| compound | system | method | remark | result |
|---|---|---|---|---|
| the reaction Al(CH3CH(CH2)CH3)2* → Al(CH3CH(CH2)CH3)* + CH3CH(CH2)CH3* on Al-terminated Al3Ti(110) | - | harmonic transition-state theory on r2SCAN+rVV10//rev-vdW-DF2 | the same calculation in rev-vdW-DF2 missed its lab check on barriers; no saddle was found on the path | log10 of the forward rate constant in s⁻¹ at 200 °C 12.9; log10 of the forward rate constant in s⁻¹ at 300 °C 13.0; log10 of the forward rate constant in s⁻¹ at 400 °C 13.0; common logarithm of the rate constant of the back reaction in s⁻¹ per site, at 300 °C and unit coverages 12.8 |
| the reaction cyclo[CH(Si)CHCHCHCH]* → (Cp)* + Si* on Si-terminated Mo3Si(110) | - | harmonic transition-state theory on r2SCAN+rVV10//rev-vdW-DF2 | the same calculation in rev-vdW-DF2 missed its lab check on barriers | log10 of the forward rate constant in s⁻¹ at 200 °C 9.8; log10 of the forward rate constant in s⁻¹ at 300 °C 10.3; log10 of the forward rate constant in s⁻¹ at 400 °C 10.6; common logarithm of the rate constant of the back reaction in s⁻¹ per site, at 300 °C and unit coverages 7.2 |
| reaction Mo((CH3)3CN)2(NH)* → Mo((CH3)3CN)(NH)* + (CH3)3CN* on Mo/N-terminated β-Mo2N(001) | - | harmonic transition-state theory on optB88-vdW//rev-vdW-DF2 | the same calculation in rev-vdW-DF2 missed its lab check on barriers; the program warned about an electronic state | log10 of the forward rate constant in s⁻¹ at 200 °C 1.7; log10 of the forward rate constant in s⁻¹ at 300 °C 3.6; log10 of the forward rate constant in s⁻¹ at 400 °C 5.0; common logarithm of the rate constant of the back reaction in s⁻¹ per site, at 300 °C and unit coverages 2.4 |
| reaction Al(CH3CH(CH2)CH3)3* → Al(CH3CH(CH2)CH3)2* + CH3CH(CH2)CH3* on Al-terminated θ-CuAl2(001) precovered with 1.1 acac per nm² | 1.83 nm² cell, acac: acetylacetonate | harmonic transition-state theory on rev-vdW-DF2 | this method missed its lab check on clean surfaces' barriers; the surface itself rearranges; the barrier may be too high, as the path starts above the reactants' lowest state; the layer rearranges into a higher form than its reference, and a lower one may exist; may be too fast, as any rise to the separated fragments isn't counted | log10 of the forward rate constant in s⁻¹ at 200 °C 6.6; log10 of the forward rate constant in s⁻¹ at 300 °C 7.6; log10 of the forward rate constant in s⁻¹ at 400 °C 8.3 |